Calculated properties

Compound & Theory & Remark & Bond dissociation energy D_0 [eV] \\
\hline
reaction AlCl3(g) → AlCl2(g) + Cl(g) & r²SCAN-D4//ωB97X-D3(BJ) & not checked against measurements & 4.86 \\